| Crystal | Space group | Case | Theory | Remark | Electron affinity [eV] | experiment |
|---|---|---|---|---|---|---|
| antimonselite (antimony selenide) | - | two-dimensional structure, 2 layers | PBEsol+D3 | - | 4.18 | Sb2Se3 (Pnma): electron affinity 4.15 eV |
| cubic silver oxide (1 1 1) | - | 8.1 Å film | BLYP | - | 4.23 | - |
| ScGeSbTe4 | R3m | sheet, 2 layers | rSCAN | doubtful | 4.56 | - |
| Sr2HfO4 (0 1 0) | Pbam | 10.3 Å film | PBE | - | 1.49 | - |
| ordered GaSe0.5S0.5 | - | Va_Se^{0} center in a sheet, 32-atom cell | HSE06 | doubtful | 4.29 | - |
| boron nitride | P-6m2 | two-dimensional structure, 3 layers | r2SCAN | - | 1.06 | BN (cubic, F-43m): electron affinity -0.3 eV |
| alpha-sodium disulfide (10-10) | P-62m | 11.1 Å film | PBE | - | 3.44 | - |
| Janus SnSSe | P3m1 | sheet, 2 layers | PBE+D3 | doubtful | 5.60 | - |
| 2H-aluminum phosphide (11-20) | - | 5.8 Å film | PBEsol | - | 4.56 | - |
| ordered Sn0.2Ge0.8Se0.2Te0.8 (11-20) | R3m | 4.2 Å film | LDA | - | 4.12 | - |
| 2H-silicon carbide (10-10) | - | 10.7 Å film, hydrogen-capped | PBE | - | 2.19 | - |
| CaMg2Sb2 (0001) | P-3m1 | 22.4 Å film | HSE06@PBE | - | 2.46 | - |
| Li5NCl2 (11-20) | R-3m | 9.0 Å film | PBEsol | - | 1.89 | - |
| In4Ga4Se5S3 | - | sheet | PBE | doubtful | 4.42 | - |
| anatase titanium dioxide (1 0 0) | - | 7.6 Å film | PBE | - | 4.80 | TiO2 (anatase, I41/amd): electron affinity 4.1 eV (conduction band minimum relative to vacuum) |
| lithium oxide (1 1 1) | Fm-3m | 21.4 Å film | PBE | - | 0.98 | - |
| alpha-germanium (0 0 1) | - | 12.8 Å film, hydrogen-capped | r2SCAN+D3(BJ) | - | 3.45 | - |
| ordered H2Mg0.5Cd0.5O2 | C2/m | two-dimensional structure, 2 layers | PBEsol+D3(BJ) | - | 1.38 | - |
| HfSnO4 (0 1 0) | P21/m | 7.0 Å film | PBEsol | - | 4.45 | - |
| GaAl3As3Bi | R3m | (11-20) surface, 6.2 Å film | PBEsol | - | 4.76 | - |
| AgCrP2Se6 | C2 | two-dimensional structure, 1 layer | PBE | - | 4.39 | - |
| ordered Hf0.5Zr0.5O2 (0 1 0) | Pc | 10.6 Å film | PBE | - | 3.08 | - |
| 6H-zinc sulfide (10-10) | - | 7.5 Å film | PBEsol | - | 3.99 | ZnS (zincblende, F-43m): electron affinity 3.9 eV |
| ordered PbS0.8Te0.2 (1 0 0) | C2/m | 12.4 Å film | PBE | - | 3.76 | - |